formula & space group & case & functional & remark & volume [Å³/atom] \\
\hline
Pb2TiRuO6 & P4/mmm & - & r2SCAN & - & 12.3 \\
CoNiTa & Cmcm, no. 63 & - & EAM (force field) & doubtful: it relaxed to a cell whose proportions differ from the given one's by over 8% & 13.1 \\
CsNa2AgO2 & I4/mmm & - & r2SCAN & - & 19.0 \\
C$_{4}$H$_{6}$N$_{2}$S$_{4}$ & P$\bar{1}$, no. 2 & under an applied pressure of 1 GPa & HSE06+D3 & - & 12.4 \\
RuSb$_{2}$U & P4/nmm, no. 129 & - & BEEF-vdW & doubtful & 22.8 \\
RbKAuAs & P21/m & - & r2SCAN & - & 31.2 \\
Mo$_{4}$Nb & I4/m, no. 87 & - & PET-OMat-S (machine-learned potential) & - & 16.2 \\
MoRh$_{6}$Ti$_{8}$W & I4/mmm, no. 139 & - & PBEsol & - & 14.7 \\